* VO$_2$, 2D form: DFT-PBE lowest optical phonon at the zone centre (negative if imaginary) 279.7 cm⁻¹
* cubic IrSi in P2$_1$3: DFT-PBEsol lowest optical phonon at the zone centre (negative if imaginary) 117.4 cm⁻¹
* hexagonal AlN in P6$_3$/mmc, +1.5% uniaxial strain along [11-20]: DFT-PBE lowest optical phonon at the zone centre (negative if imaginary) 154.6 cm⁻¹
* monoclinic Ba$_2$Ge$_2$Se$_3$Te$_3$ in Cm: PET-OMat-S (machine-learned potential) lowest optical phonon at the zone centre (negative if imaginary) -46.97 cm⁻¹
* trigonal Nb$_2$S$_3$Se in P3m1: PBE+D3(BJ) lowest optical phonon at the zone centre (negative if imaginary) 20.72 cm⁻¹
* monoclinic Mg$_2$GeSiN$_4$ in Pc, at 5 GPa: DFT-r2SCAN lowest optical phonon at the zone centre (negative if imaginary) 176.1 cm⁻¹, mean electronic relative permittivity 4.298, long-wavelength refractive index (mean over directions) 2.073
* hexagonal MgCdSe$_2$ in P6$_3$mc: PET-MAD-S 1.6 (machine-learned potential) lowest optical phonon at the zone centre (negative if imaginary) 31.93 cm⁻¹
* LiCaSb in P4/nmm, +3% biaxial strain in the (001) plane, other dimensions held: WC lowest optical phonon at the zone centre (negative if imaginary) 75.46 cm⁻¹
* rhombohedral Cd$_2$AsCl in R3m, +0.8% biaxial strain in the (0001) plane: PET-OMAD-S (machine-learned potential) lowest optical phonon at the zone centre (negative if imaginary) 23.25 cm⁻¹
* orthorhombic perovskite BaTiO$_3$, -0.8% biaxial strain in the (001) plane: DFT-PBEsol lowest optical phonon at the zone centre (negative if imaginary) 99.88 cm⁻¹, mean electronic relative permittivity 6.158, long-wavelength refractive index (mean over directions) 2.482 [expt.: unstrained BaTiO3 (P4mm): electronic permittivity = 5.8 (square of refractive index); unstrained BaTiO3 (orthorhombic, Amm2): refractive index = 2.395 (at 589 nm, least principal value)]
* trigonal InGaN$_2$ in P3m1, -0.5% uniaxial strain along [11-20]: GFN1-xTB (tight binding) lowest optical phonon at the zone centre (negative if imaginary) 78.90 cm⁻¹
* tetragonal Ge$_3$C in P$\bar{4}$m2: GFN1-xTB (tight binding) lowest optical phonon at the zone centre (negative if imaginary) 47.05 cm⁻¹